DFT results

r2SCAN+rVV10 predicts that Hf0.5Zr0.5O2 + 3.12 at.% Sr (cation basis), orthorhombic Pbca, antipolar, with 1.56% of O sites empty to balance the dopant charge (in-plane lattice fixed to the polar phase's (111) plane at -3% biaxial strain, most stable orientation of this phase, one Zr16Hf15SrO63 special quasirandom structure) has an effective coordination number of strontium of 6.0, a mean bond length at Sr sites of 2.437 angstrom, an effective coordination number of hafnium of 6.7, a mean bond length at Hf sites of 2.107 angstrom, an effective coordination number of zirconium of 6.7 and a mean bond length at Zr sites of 2.127 angstrom.